* umangite (Cu3Se2): DFT (r2SCAN) energy of formation -0.2 eV per atom [lab value: formation enthalpy -96.8 kJ/mol (298 K)]